First-principles data

We ran PBEsol on the (001) surface of CoPt2 [I41/amd] (22.9 Å film) and found that its work function φ is 5.38 eV.
When monoclinic Al2Ga3N2P3 [Cm, No. 8] is calculated with PET-OMAD-S (machine-learned potential), the bulk modulus K is 107 GPa.
We ran r2SCAN+D3(BJ)-ATM on tetragonal As2GaIn [P-4m2, No. 115] and found that its calculated E_g (direct) is 0.410 eV. Measurements on Ga0.5In0.5As (alloy, F-43m) find a band gap of 0.75 eV.
We ran rVV10 on cubic SbU (110) [Pm-3m, No. 221] (13.0 Å thick film) and found that its surface energy per unit area is 0.95 J/m^2.
When orthorhombic RuV4W (100) [Cmmm, No. 65] (10.5 Å thick film) is calculated with r2SCAN+SOC, the work function φ is 4.72 eV.
When TiCr2TeS5 [Cm] is calculated with HSE06, the calculated band gap is 0.00 eV.
When cubic InTa3 [Pm-3n, No. 223] is calculated with rev-vdW-DF2, the density of states within about 0.4 eV of the Fermi energy is 1.238 states/eV per atom.
When a neutral Ir-on-Zr antisite defect in trigonal Al3CoIrNiZr3 [P3, No. 143] (27-atom supercell) is calculated with PBEsol, the density of states within about 0.4 eV of the Fermi energy is 0.594 states/eV per atom.